PBE run on Pb5S3Se2 (Imm2) finished: formation enthalpy = -0.5 eV/atom
PET-OMat-S (machine-learned potential) run on Pb2Al (I4/mmm) finished: polycrystalline shear modulus in the Voigt-Reuss-Hill approximation = 5.13 GPa, Hill Young's modulus EH = 14.63 GPa, second-order elastic constant C11 = 55.02 GPa, second-order elastic constant C12 = 29.20 GPa, second-order elastic constant C13 = 26.66 GPa, second-order elastic constant C33 = 32.31 GPa
PBEsol run on LaLuAl2O6 (P4/mmm) (remark: doubtful) finished: reciprocal of the direction-averaged inverse hole effective mass = 0.856 m_e
rSCAN run on bcc Ti finished: electronic DOS in a window of about ±0.2 eV centered on the Fermi energy = 2.202 states/eV per atom, mean Fermi velocity ⟨vF⟩ = 3.049 10⁵ m/s